Compound  System  Theory  Remark  Result
amorphous phase of InGaZnO4 (270 K/ps quench)  Zn atom (bonded to 6 O; 3.84 Å from the defect) at an O vacancy holding two H (charge 0; as two H on metals; the missing O was bonded to 1 In, 1 Ga and 2 Zn; nearest metals Ga at 1.8 Å, Zn at 2.0 Å, In at 2.2 Å, Zn at 2.3 Å and In at 3.6 Å)  r2SCAN meta-GGA  not checked against measurements; a learned potential made the glass; with the core hole its sign may differ  initial-state contribution to the Zn 1s binding energy shift from the average over Zn atoms in the defect-free film -0.35 eV; defect-induced initial-state shift in the Zn 1s binding energy of the same atom 0.00 eV
amorphous phase of In-Ga-Zn-O with 2:3:1 cation stoichiometry  Zn atom (neighbours O at 1.99, 2.00, 2.06, 2.19 and 2.22 Å; nearest metal Zn at 2.76 Å), melt-quench model no. 2, without defects  r2SCAN meta-GGA  not checked against measurements; a learned potential made the glass  initial-state contribution to the Zn 1s binding energy shift from the average over Zn atoms in the defect-free film -0.03 eV
amorphous phase of In-Ga-Zn-O with 2:1:2 cation stoichiometry  Zn atom (bonded to 4 O; 3.92 Å from the defect) at interstitial H (charge +1; as a hydroxyl; nearest metals Ga at 2.4 Å, In at 2.4 Å, In at 2.7 Å, Zn at 2.8 Å and Zn at 3.0 Å)  r2SCAN meta-GGA  not checked against measurements; a learned potential made the glass; without the cell's charged background, about 0.2 eV higher per unit of positive charge; with the core hole its sign may differ  initial-state contribution to the Zn 1s binding energy shift from the average over Zn atoms in the defect-free film 0.25 eV; defect-induced initial-state shift in the Zn 1s binding energy of the same atom 0.14 eV
amorphous phase of In-Ga-Zn-O with 2:1:1 cation stoichiometry  Zn atom (bonded to 4 O; 2.83 Å from the defect) at an O vacancy (charge 0; the missing O was bonded to 1 In, 1 Ga and 2 Zn; nearest metals In at 1.5 Å, Ga at 1.8 Å, Zn at 1.8 Å, Zn at 2.8 Å and Ga at 3.7 Å)  r2SCAN meta-GGA  not checked against measurements; a learned potential made the glass; with the core hole its sign may differ  initial-state contribution to the Zn 1s binding energy shift from the average over Zn atoms in the defect-free film 0.18 eV; defect-induced initial-state shift in the Zn 1s binding energy of the same atom 0.08 eV
amorphous phase of In-Ga-Zn-O with 5:1:6 cation stoichiometry  Zn atom (bonded to 5 O; 3.84 Å from the defect) at an O vacancy (charge +2; the missing O was bonded to 2 In and 1 Zn; nearest metals Zn at 2.1 Å, In at 2.4 Å, In at 2.4 Å, Zn at 3.0 Å and In at 3.3 Å)  r2SCAN meta-GGA  not checked against measurements; a learned potential made the glass; includes a lasting rearrangement of the glass; without the cell's charged background, about 0.2 eV higher per unit of positive charge; with the core hole its sign may differ  initial-state contribution to the Zn 1s binding energy shift from the average over Zn atoms in the defect-free film -0.22 eV; defect-induced initial-state shift in the Zn 1s binding energy of the same atom 0.04 eV
amorphous GaZnO_x (Ga/Zn = 1/2)  Zn atom (bonded to 4 O; 2.81 Å from the defect) at interstitial H (charge +1; as a hydroxyl; nearest metals Zn at 2.5 Å, Zn at 2.7 Å, Zn at 2.8 Å, Ga at 2.8 Å and Ga at 3.1 Å)  r2SCAN meta-GGA  not checked against measurements; a learned potential made the glass; includes a lasting rearrangement of the glass; without the cell's charged background, about 0.2 eV higher per unit of positive charge; with the core hole its sign may differ  initial-state contribution to the Zn 1s binding energy shift from the average over Zn atoms in the defect-free film -0.03 eV; defect-induced initial-state shift in the Zn 1s binding energy of the same atom -0.10 eV
amorphous In-Ga-Zn oxide (In:Ga:Zn = 5:1:3)  Zn atom (bonded to 4 O; to 5 O without the defect; 3.61 Å from the defect) at an O vacancy holding two H (charge 0; as two H on metals; the missing O was bonded to 3 In and 1 Zn; nearest metals In at 2.0 Å, In at 2.5 Å, Zn at 2.5 Å, In at 2.7 Å and In at 2.8 Å)  r2SCAN meta-GGA  not checked against measurements; a learned potential made the glass; includes a lasting rearrangement of the glass; with the core hole its sign may differ  initial-state contribution to the Zn 1s binding energy shift from the average over Zn atoms in the defect-free film 0.51 eV; defect-induced initial-state shift in the Zn 1s binding energy of the same atom 0.47 eV
amorphous InZnO_x (In/Zn = 1/2)  Zn atom (bonded to 4 O; 3.30 Å from the defect) at interstitial H (charge -1; as a hydroxyl; nearest metals Zn at 2.5 Å, Zn at 2.5 Å, In at 2.5 Å, Zn at 2.6 Å and Zn at 2.8 Å)  r2SCAN meta-GGA  not checked against measurements; a learned potential made the glass; metals trap two of the electrons, and in HSE06 such forms are almost never as stable as charge +1; without the cell's charged background, about 0.2 eV higher per unit of positive charge; with the core hole its sign may differ  initial-state contribution to the Zn 1s binding energy shift from the average over Zn atoms in the defect-free film -0.10 eV; defect-induced initial-state shift in the Zn 1s binding energy of the same atom 0.07 eV